Simulation summary

bare W(110) versus amorphous SiO2 with 4.1 OH per nm², initial uptake of HfCl4 after the inhibitor butanoic acid (100 Pa; a layer with a one-molecule gap in each cell wherever it stays), precursor at 10 Pa by transition-state theory on rev-vdW-DF2//r2SCAN+rVV10 (no better than guessing on published processes) (remark: this method missed its lab check on sticking probabilities; first steps on ideal surfaces, not a film's selectivity; one patch of a glass that a learned potential made; the slab has a lower form; this approach missed its lab check on selectivity; uptake on SiO2 is rough; uptake on W(110) is rough) → log10 of the uptake rate on W(110) over that on SiO2 (150 °C) 0.0, log10 of the uptake rate on W(110) over that on SiO2 (250 °C) 0.0